DFT results

LDA predicts that wurtzite GaN alloyed with In at 33.3% of the cation sites ((0001) film, biaxial strain ε = +1%, one quasi-random cation arrangement in a Ga32In16N48 cell) (remark: not checked against measurements) has a stiffened longitudinal acoustic velocity along c of 7.05 km s⁻¹.